{"formula": "lithium tantalum niobium oxide (Li2TaNbO6)", "sg": "R3", "xc": "GW (G0W0 from PBE)", "calculated band gap [eV]": 5.04}
{"formula": "WAl4", "sg": "Cm", "case": "-0.5% uniaxial strain along [001]", "xc": "PET-OMAD-S (machine-learned potential)", "volume [Å³/atom]": 15.8}
{"formula": "GaBN2", "sg": "P-4m2", "xc": "r2SCAN", "hole mass (harmonic mean over directions) [m_e]": 0.535}
{"formula": "MgLa2O4", "sg": "I4/mmm", "xc": "PBE", "calculated band gap [eV]": 2.48}
{"formula": "vanadium niobium tantalum oxide (VNb2TaO8)", "sg": "Pm", "case": "shear strain of +6.75% between the [010] and [100] directions", "xc": "r2SCAN", "density of states within about 0.4 eV of the Fermi level [states/eV per atom]": 0.384, "spin polarisation near the Fermi level [%]": 41.98, "largest spin moment on one atom [μB]": 1.931}
{"formula": "tantalum tungsten selenide (TaWSe4)", "sg": "C2/m", "case": "+3% biaxial strain parallel to (100)", "xc": "optB88-vdW", "volume [Å³/atom]": 23.2}
{"formula": "cobalt chromium germanide (CoCrGe2)", "sg": "P21", "xc": "PBE", "density of states within about 0.2 eV of the Fermi level [states/eV per atom]": 0.715, "spin polarisation near the Fermi level [%]": -17.00, "largest spin moment on one atom [μB]": 0.855}
{"formula": "ordered Ge0.25Si0.75O2", "sg": "C2", "case": "+1% biaxial strain parallel to (100)", "xc": "LDA", "lattice constant a [Å]": 6.944, "lattice constant b [Å]": 7.007, "lattice constant c [Å]": 6.891, "density [g/cm³]": 2.821, "mean distance to the nearest neighbour [Å]": 1.623, "shortest distance from Si to its first shell of neighbours [Å]": 1.609}
{"formula": "high tridymite (silicon(IV) oxide)", "case": "uniaxially strained by +0.8% along [0001]", "xc": "PET-OMAD-S (machine-learned potential)", "energy relative to the unstrained cell [meV/atom]": 0.672, "uniaxial stress, positive in tension [GPa]": 1.576}
{"formula": "Cl6GeK2Sn", "sg": "Pm", "case": "+1.5% biaxial strain parallel to (100)", "xc": "r2SCAN", "calculated smallest direct gap [eV]": 3.463}
{"formula": "AlAs4B3", "sg": "Imm2", "xc": "LAK", "remark": "doubtful: it includes the strain energy of another functional's geometry", "formation energy [eV/atom]": 0.21}
{"formula": "manganese cobalt boride (MnCoB8)", "sg": "P2/m", "case": "+1.5% biaxial strain parallel to (001)", "xc": "PBE", "longest distance from Mn to its first shell of neighbours [Å]": 2.297, "strain normal to the (001) plane [%]": -0.612}
{"formula": "BaSrTi2O6 (BST 50/50)", "sg": "P4/mmm", "case": "uniaxially strained by +1.5% along [001]", "xc": "PBE", "energy relative to the unstrained cell [meV/atom]": 1.936, "uniaxial stress, positive in tension [GPa]": 3.407}
{"formula": "thallium gallium aluminum antimonide (Tl4GaAlSb6)", "sg": "Pm", "xc": "PET-OMat-S (machine-learned potential)", "formation energy [eV/atom]": 0.06}
{"formula": "lithium calcium silicide (Li2CaSi)", "sg": "Pm-3m", "xc": "MACE-MPA-0 (machine-learned potential)", "volume [Å³/atom]": 20.2}
{"formula": "AsGaInSb", "sg": "P3m1", "xc": "PET-OMAD-S+D3(BJ) (machine-learned potential)", "formation energy [eV/atom]": -0.05}